DFT results

formula	case	theory	remark	Marcus-theory energy barrier to electron capture, initial charge 0 [eV]
monoclinic hafnia	F_{O}–Ti_{Hf} pair, 3-coordinate O site, mean O–Hf bond length 2.08 Å, spin-only moments 1 μB (charge 0) and 2 μB (charge -1)	DD-r²SCAN	such barriers missed their lab check, and real ones can be far lower	0.02